{"formula": "alpha-quartz SiO2", "sg": "P3221, #154", "case": "pair made of an Al atom occupying a Si lattice site and a Hf atom occupying a Si lattice site", "xc": "HSE06", "spin magnetic moment in the 0 charge state [Bohr magnetons]": 1, "spin magnetic moment in the -1 charge state [Bohr magnetons]": 0}
{"formula": "ferroelectric orthorhombic HfO2", "case": "pair made of an Al atom occupying a Hf lattice site and a Sr atom occupying a Hf lattice site", "xc": "HSE06", "remark": "the host may rearrange around Al_Hf–Sr_Hf(+3); another spin is within 0.1 eV", "spin magnetic moment in the +3 charge state [Bohr magnetons]": 4}
{"formula": "c-In2O3", "case": "pair made of a Sn atom occupying an In lattice site and an In vacancy", "xc": "HSE06", "remark": "the host may rearrange around Sn_In–v_In(+2)", "spin magnetic moment in the +2 charge state [Bohr magnetons]": 2}
{"formula": "rutile GeO2", "case": "pair made of a Si atom occupying a Ge lattice site and a Ge vacancy", "xc": "HSE06", "remark": "Si_Ge–v_Ge(+2) can rearrange into a lower defect; Si_Ge–v_Ge can rearrange into a lower defect; another spin is within 0.1 eV", "spin magnetic moment in the +2 charge state [Bohr magnetons]": 6}
{"formula": "hexagonal GaN", "case": "pair made of a Ca atom occupying a Ga lattice site and a Li atom occupying a Ga lattice site", "xc": "HSE06", "remark": "the host may rearrange around Ca_Ga–Li_Ga(0)", "spin magnetic moment in the 0 charge state [Bohr magnetons]": 1}
{"formula": "α-Al2O3", "case": "pair made of a F atom occupying an O lattice site and a H interstitial defect", "xc": "HSE06", "remark": "a lower state of F_O–H_i(+3) may be missing", "spin magnetic moment in the +3 charge state [Bohr magnetons]": 1}
{"formula": "4H-SiC", "case": "pair made of a Sc atom occupying a Si lattice site and a C vacancy", "xc": "HSE06", "remark": "another spin is within 0.1 eV", "spin magnetic moment in the -1 charge state [Bohr magnetons]": 0}
{"formula": "monoclinic ZrO2", "sg": "P21/c", "case": "Ga on Zr's site", "xc": "HSE06", "remark": "the host may rearrange around Ga_Zr(+2)", "spin magnetic moment in the +2 charge state [Bohr magnetons]": 3}